optB88-vdW//rev-vdW-DF2 run on the reaction COOH* → COH* + O* on Ru(10-15) (remark: not checked against measurements) finished: reaction energy at infinite separation of the adsorbed species = -0.49 eV
r²SCAN run on amorphous In-Zn oxide (In:Zn = 1:2), Zn atom (bonded to 4 O; 3.44 Å from the defect) at an O vacancy (charge 0; the missing O was bonded to 2 In and 2 Zn; nearest metals In at 2.0 Å, Zn at 2.0 Å, Zn at 2.1 Å, In at 2.4 Å and Zn at 3.4 Å) (remark: not checked against measurements; a learned potential made the glass; it may ionize in a larger cell; with the core hole its sign may differ) finished: initial-state Zn 1s core-level binding energy shift relative to the Zn average in the defect-free film = -0.14 eV, initial-state Zn 1s core-level shift (CLS) from the same atom's binding energy in the pristine structure = 0.11 eV
one-shot HSE06 on r2SCAN+rVV10 orbitals and geometries run on free-standing (001) slab of polar orthorhombic (Pca21) Hf0.5Zr0.5O2 with 6 cation layers, polar axis c, Hf and Zr in alternate planes, 1×2 cell, with 2 × (OH⁻ added on the positive face and H⁺ added on the negative face), doped with 2 N for O and 1 O vacancy per 53 Å² cell, dopants in the outermost cation layer at the polarization's negative face (remark: the same calculation in r2SCAN+rVV10 missed its lab check; includes a lasting rearrangement of the host; includes the doped film's leaving its phase with the dopants in the middle) finished: energy change on dopant segregation from the middle of the slab (negative if energetically preferred) = -0.535 eV per N
rev-vdW-DF2 run on CH3C(CH3)N* on the N-terminated ε-TaN(10-11) surface finished: net charge of the adsorbed species by Bader analysis = -1.11 e, work function change upon adsorption at one adsorbate per 1.12 nm² = -0.15 eV, wavenumber of the stiffest harmonic adsorbate mode = 3027 1/cm